Calculated properties

* indium gallium oxide (amorphous, 1 In per 1 Ga), O atom (neighbours In at 2.04 Å (which has 5 O), In at 2.05 Å (5 O), In at 2.22 Å (5 O); 2.55 Å from the defect) at an O vacancy holding one H (charge -1; as H on metal; the missing O was bonded to 3 In and 1 Ga; nearest metals In at 1.6 Å, Ga at 1.7 Å, In at 2.4 Å, In at 2.4 Å and Ga at 3.6 Å): HSE06 on r²SCAN geometries (remark: such values missed their lab check; a learned potential made the glass; metals trap two of the electrons, and in HSE06 such forms are almost never as stable as charge +1; the sign means little, as η is near 1) ¹⁷O quadrupolar coupling constant C_Q 3.53 MHz, quadrupole asymmetry parameter η 0.96
* monoclinic HfO2 [P21/c], Ca on Hf's site next to W on Hf's site, charge +1, spin 1/2, about C1 symmetry, nucleus: Hf with 7 O at 2.04 to 2.23 Å, 2.22 Å from the atom with the most spin: PBEsol on HSE06 geometries (remark: this charge is never the stable one; the isotropic part lacks core polarization) isotropic hyperfine coupling constant of ¹⁷⁷Hf -12.1 MHz, dipolar ¹⁷⁷Hf hyperfine coupling constant T (A∥ = a_iso + 2T) -0.40 MHz
* Si0.5Ge0.5(100)-(2 × 1) with singly H-capped dimer atoms and 0.8 × 10¹⁴ cm⁻² of added O, recoil ejection of SiO from the surface, Si at z_top − 2.83 Å (z_top = highest atom), SiO kicked as one unit along the outward normal with its shared ligands, bonded to the surface via 3 Si-Ge and 1 O-Si, A = 1.22 nm², T = 0 K, 10.31 eV recoil, single trajectory: r²SCAN molecular dynamics upward displacement of the SiO after 87.3 fs 3.51 Å, upward displacement of the SiO after 105.3 fs 4.02 Å, upward displacement of the SiO after 123.3 fs 4.51 Å, upward displacement of the SiO after 142.8 fs 5.02 Å, upward displacement of the SiO after 162.3 fs 5.53 Å
* Ir(111) (clean), band of the Si-H stretch of SiH bonded to three Ir (one mode per cell) at the reacting site after the step SiH3* → SiH2* + H* (earlier: SiH4 dissociates at its bond to H), computational cell 1.0 nm² in area: rev-vdW-DF2 (remark: not checked against measurements; one H had left the Si atom beforehand, which the equation doesn't show; the product may have lower forms) infrared intensity per cell for polarization perpendicular to the surface 27 km/mol
* MoO2(acac)2 adsorbed on Mo(110) precovered with 1.1 acac per nm², 1.75 nm² cell, acac: acetylacetonate: rev-vdW-DF2 (remark: this method missed its lab check on clean surfaces; the program warned about an electronic state; the search may have missed a lower arrangement of the layer) adsorption energy ΔE_ads (exothermic negative) -6.25 eV
* Bi_2 cluster on a 1T-SnS2 monolayer, energetically best mounded or standing shape: r²SCAN+rVV10 minimum Bi-Bi interatomic distance in the cluster 2.67 Å, distance to the nearest surface S atom 3.58 Å, Bader charge transfer from the cluster to the support (positive when the cluster loses electrons) 0.10 e, net Hirshfeld spin moment of the cluster 0.2 μ_B, adhesion energy of the cluster to the support, without cluster relaxation energy (positive = attractive) 0.27 eV
* oxygen vacancy in amorphous In–Ga–O (In:Ga = 2:1), number of atoms: 180, sample index: 8: HSE06 + transition-state theory with r²SCAN prefactors (remark: a learned potential made the glass; not checked against measurements) log10 of the diffusion pre-exponential factor D0 in cm²/s, charge state +2, 100 to 400 °C -1.3
* interstitial F in amorphous In-Ga-Zn oxide (In:Ga:Zn = 4:1:1), mean over sites: r²SCAN + transition-state theory (remark: a learned potential made the glass; not checked against measurements; a lower hop is often missed; one hop doesn't show how mobile it is) log10 of the F hopping rate in s⁻¹ over the lowest barrier, charge state -1, at 100 °C -0.4, log10 of the F hopping rate in s⁻¹ over the lowest barrier, charge state -1, at 250 °C 3.4, log10 of the F hopping rate in s⁻¹ over the lowest barrier, charge state -1, at 400 °C 5.5
* Ru(0001) (clean), band of the symmetric C-H stretch of CH2 bonded to N and Ru (mixed with the symmetric C-H stretch of CH3 bonded to N; one mode per cell) at the reacting site after the step NMe2* → MeN=CH2* + H* (earlier: NMe2 is adsorbed alone), computational cell 1.0 nm² in area: r²SCAN+rVV10 (remark: the product may have lower forms) average bond length for the stretching mode 1.100 Å, Cartesian IFC between the bonded atoms in the bond direction 27.9 eV/Å², share of the assigned vibration in the band 75 %
* intermediate in the aqueous cleavage of the Si-Ge bond of SiH2(GeH3)-GeH3 (a cluster model of SiGe) by water, 2 further explicit waters, in pure water, direct path with no adduct; at this point: with the bond broken and a new group on the center: B3LYP-D4/C-PCM Si-Ge bond distance (bond to the leaving group) 4.145 Å, new-bond length d(Si–O) 1.682 Å, angle θ between the newly formed bond and the bond to the leaving group (LG) 47 degrees
* wurtzite gallium nitride, Cd_Ga, charge 0, spin 1/2, about Cs symmetry, nucleus: N with 3 Ga at 1.90 to 1.92 Å and 1 Cd at 2.14 Å, 3.56 Å from the atom with the most spin, mean of 2 alike: hybrid DFT (HSE06) PAW-sphere p spin population of the atom 0.040 electrons
* hydroxylated α-Al2O3(0001) surface with 15.3 bridging OH groups per nm², band of the rock of CH2 bonded to two C (mixed with the rock of CH3 bonded to C; one mode per cell) at the reacting site after the step O-H* + Ru(EtCp)2 → O-Ru(EtCp)* + EtCpH, computational cell 1.4 nm² in area: r²SCAN+rVV10 (remark: such values missed their lab check in r2SCAN+rVV10; the product may have lower forms) harmonic frequency 788 1/cm
* a-InGaZnO4 model prepared by cooling at 3 K/ps, O atom (neighbours Zn at 1.99 Å (which has 4 O), In at 2.04 Å (4 O), In at 2.10 Å (5 O); 2.31 Å from the defect) at an O vacancy (charge +2; the missing O was bonded to 2 In, 1 Ga and 1 Zn; nearest metals In at 2.3 Å, Zn at 2.4 Å, In at 2.4 Å, Ga at 2.7 Å and Zn at 3.2 Å), broadening width 1 eV, energies corrected to reproduce the experimental peak in ZnO: LAK with a full core hole on r²SCAN geometries (remark: such values missed their lab check; a learned potential made the glass) O K-edge XAS peak position (5th of 5 peaks) 543.3 eV
* the gas-phase dissociative ionization e⁻ + NbCl5(OH2) → NbCl4(OH2) + Cl⁺ + 2 e⁻: CCSD(T)//ωB97X-D3(BJ) (remark: not checked against measurements) thermodynamic threshold (T = 0 K) 15.78 eV
* α-cristobalite SiO2(101) surface with 4.9 single silanol groups per nm², band of the torsion of OH bonded to Si (one mode per cell) at the reacting site after the step O-Ru(C5H5)* + H2O → O-Ru(OH)* + CpH (earlier: RuCp2 binds at O-H and loses Cp as CpH), computational cell 1.6 nm² in area: r²SCAN+rVV10 (remark: such values missed their lab check in r2SCAN+rVV10; the product may have lower forms) harmonic frequency 787 1/cm, harmonic wavenumber after deuteration (H → D) 560 1/cm
* amorphous InGaZnO_x (In/Ga/Zn molar ratio 1/4/1), O atom (bonded to 2 In and 1 Zn; 3.17 Å from the defect) at an O vacancy (charge +2; the missing O was bonded to 1 In, 1 Ga and 1 Zn; nearest metals Ga at 2.4 Å, Zn at 2.6 Å, In at 2.6 Å, Ga at 2.8 Å and Ga at 2.9 Å): DFT (r2SCAN) (remark: such values missed their lab check; a learned potential made the glass) ¹⁷O quadrupolar coupling constant C_Q 4.76 MHz, quadrupole asymmetry parameter η 0.37
* Pd2 cluster on Pt(111), putative global minimum, unreacted with the surface: DFT (PBEsol) (remark: the same calculation in r2SCAN+rVV10 missed its lab check) energy released per atom when isolated adatoms aggregate into the cluster (positive if exothermic) 0.10 eV, adatom detachment energy (one atom, final state an isolated adatom) 0.20 eV, energy per atom above the bulk-metal reference 0.68 eV, E_bind per atom, free-atom reference (positive = stable) 3.77 eV
* diamond cubic silicon [Fd-3m], Sn_Si-Cr_i, charge +1, spin 5/2, about C2v symmetry, nucleus: Cr with 9 Si at 2.48 to 2.78 Å and 1 Sn at 2.84 Å, part of the defect and with the most spin: DD-PBE0 on HSE06 geometries (remark: transition-metal guests' couplings missed their lab check; the orbital term is left out, and may be large) A_iso(⁵³Cr) 14.8 MHz, chromium-53 anisotropic hyperfine coupling T (A∥ = a_iso + 2T) 0.03 MHz
* hexagonal MoSi2(10-11), Si termination, with F in a subsurface interstitial site, weakest-bound of 7 F_ads per cell (9.8 nm⁻²) taken to its lowest-energy site with depth between 2.15 and 4.3 Å, the rest remaining F_ads: rev-vdW-DF2 (remark: metastable, as a structure with a displaced host atom lies lower) height of F relative to the top atomic plane of the clean surface -3.11 Å, nearest-neighbor F–Si distance 1.86 Å, nearest-neighbor F–Mo distance 2.11 Å, distance from F to its nearest F neighbor in the adlayer 5.03 Å, QTAIM charge of F -0.95 e
* β-Si3N4(10-10) surface with 4.5 NH2 groups and 4.5 NH groups per nm², etch step (*N)SiF3 + HF(g) → *NH + SiF4(g) (HF breaking the last Si-N back bond, with a neighbouring group of the surface as the proton's relay; once the site has reacted with 2 HF; the site also has a dative bond to *NH2), simulation box with 1.32 nm² in-plane area: r²SCAN+rVV10 (remark: this method missed its lab check on barriers) reaction barrier measured from the adsorbed initial state 1.47 eV, saddle-point energy relative to the separated-reactant asymptote 0.63 eV, backward barrier from the surface-bound products 1.46 eV, effective activation energy Ea,eff (largest rise from any state to any subsequent state, desorption included) 1.47 eV
* N_Si with additional H near the SiO2/Si(001) interface of model 3, 0.8 Å deep in a-SiO2, measured from interface 1: HISS (remark: one site in one model; shallow levels aren't counted) stable charge state throughout the Si band gap 0.00 e
* hydroxylated w-ZnO(0001) with a bridging OH coverage of 5.6 nm⁻², O atom (in C3H10NOSn; bonded to H and Sn, and to Zn of the surface) of the adsorbed product of the step O-SnMe(NMe2)2* + H2O → O-SnMe(NMe2)(OH)* + HNMe2 (earlier: SnMe(NMe2)3 binds at O-H and loses NMe2 as HNMe2), coverage 0.92 × 10¹⁴ cm⁻²: r²SCAN on r²SCAN+rVV10 geometries (remark: the slab has an unscreened polarization field; the product may have lower forms) Bader charge on O in the ground state -1.29 e, atoms-in-molecules (AIM) charge on O with the core vacancy present and its charge counted -0.85 e, number of electrons gained by the adsorbate on core-hole formation from Bader analysis, which overestimates the charge transfer 0.28
* wurtzite aluminum nitride [P6_3mc], Be_Al-Ti_Al, charge -1, spin 1/2, about Cs symmetry, nucleus: Al with 4 N at 1.87 to 1.92 Å, 3.26 Å from the atom with the most spin, mean of 2 alike: PBEsol on HSE06 geometries atomic spin population (Voronoi partitioning) 0.009 electrons
* indium gallium oxide (amorphous, 1 In per 5 Ga), Ga atom (with a share of the trapped electrons; neighbours O at 1.89, 1.94 and 1.96 Å; nearest metal Ga at 2.55 Å; 1.41 Å from the defect) at an O vacancy (charge 0; the missing O was bonded to 3 Ga; nearest metals Ga at 1.4 Å, Ga at 1.7 Å, Ga at 2.8 Å, Ga at 3.1 Å and Ga at 3.3 Å): LAK ΔSCF on r²SCAN geometries (remark: not checked against measurements; a learned potential made the glass; includes a lasting rearrangement of the glass) core-electron binding energy shift ΔCEBE of Ga 2p from the Ga mean in the defect-free film -0.95 eV
* 3C-SiC(001) (2×1), H-covered apart from the site, reaction SiH2(g) → SiH2* (addition to dangling bonds; one Si atom bonds to the bare site) at a bare Si atom, H adsorbed on a neighbouring Si atom, 1.52 nm² slab cell: r²SCAN+rVV10 (remark: a structure isn't fully relaxed) ΔZPE of reaction (separated reactants → product) 0.12 eV
* gaseous YEt2(OH), name: diethyl(hydroxo)yttrium: ωB97M-V//ωB97X-D3(BJ) positive-ion energy change on relaxing from the neutral's geometry (ion undergoes rearrangement) -0.81 eV
* tetragonal SrTiO3 [I4/mcm], vanadium (V, which isn't a vacancy) on Ti's site, charge 0, spin 1/2, about C1 symmetry, nucleus: O with 1 V at 1.75 Å, 1 Ti at 2.19 Å and 2 Sr at 2.70 to 2.73 Å, 1.75 Å from the atom with the most spin: PBEsol on HSE06 geometries (remark: some of the distortion may be the host's own) isotropic ¹⁷O hyperfine constant A_iso 3.27 MHz, anisotropic part b of the ¹⁷O hyperfine interaction (A∥ = a_iso + 2b) -1.75 MHz, eQV_zz/h at the ¹⁷O nucleus -0.25 MHz, atomic spin population (Voronoi partitioning) -0.035 electrons
* the product complex of the gas-phase ligand exchange NbCl5 + In(CH3)3 → Nb(CH3)Cl4 + In(CH3)2Cl, singlet: ωB97X-D3(BJ) In-Cl internuclear distance for the bond formed in going from reactants to products 2.57 Å, bond order (Mayer) of the In–Cl bond formed on going from reactants to products 0.41
* zinc-blende ZnTe, Sb_Zn, defect charge +1, concentration 1e20 cm⁻³, carrier-phonon scattering not included: PBEsol (partly with r²SCAN force constants) + T-matrix and Boltzmann transport (remark: the same calculation in r2SCAN missed its lab check on dopants that give free carriers; the defect's scattering is probably a little low; from a small supercell, whose images affect the defect strongly) average defect scattering rate of 0.5 THz phonons from the force-constant difference alone 1.2 ns⁻¹, average defect scattering rate of 1 THz phonons from the force-constant difference alone 150 ns⁻¹, average defect scattering rate of 1.5 THz phonons from the force-constant difference alone 51 ns⁻¹, average defect scattering rate of 2 THz phonons from the force-constant difference alone 36 ns⁻¹
* Rh(111) (clean surface), Si atom (in C2H6Si; bonded to 2 C, and to 3 Rh of the surface) of the adsorbed product of the step SiMe3* → SiMe2* + Me* (earlier: SiMe3(NMe2) dissociates at its bond to NMe2), coverage 1.01 × 10¹⁴ cm⁻²: r²SCAN+rVV10 (remark: the product may have lower forms) shortest Si–C bond length 1.89 Å, distance from Si to its farthest bonded C neighbor 1.90 Å, smallest r(Si–Rh) to a substrate atom 2.32 Å, longest adsorbate–surface Si–Rh bond 2.81 Å, height along the surface normal, measured from the adsorbate-free slab's topmost heavy atom 1.9 Å
* gaseous AlCl3(py), name: trichloro(pyridine)aluminium: G0W0@ωB97X-D3(BJ)//ωB97X-D3(BJ) (remark: not checked against measurements) negative of the energy of occupied level 8 relative to vacuum, counted from the highest, degenerate levels grouped 13.0 eV, negative of the energy of occupied level 9 relative to vacuum, counted from the highest, degenerate levels grouped 14.5 eV, negative of the energy of occupied level 10 relative to vacuum, counted from the highest, degenerate levels grouped 14.5 eV, negative of the energy of occupied level 11 relative to vacuum, counted from the highest, degenerate levels grouped 15.4 eV, negative of the energy of occupied level 12 relative to vacuum, counted from the highest, degenerate levels grouped 16.4 eV, negative of the energy of occupied level 13 relative to vacuum, counted from the highest, degenerate levels grouped 17.5 eV
* dissociation of adsorbed RuH2(PF3)4 into adsorbed RuH2(PF3)3 and PF3 on the Al-terminated RuAl(100) surface precovered with 14.9 aluminum atoms per nm², slab area 1.61 × 10⁻¹⁴ cm² per cell: optB88-vdW//rev-vdW-DF2 (remark: the same calculation in rev-vdW-DF2 missed its lab check on clean surfaces' barriers; the layer is metastable; the clean surface's value is doubtful) coverage-induced shift of the transition-state energy from its clean-surface value, both relative to the gas phase 0.88 eV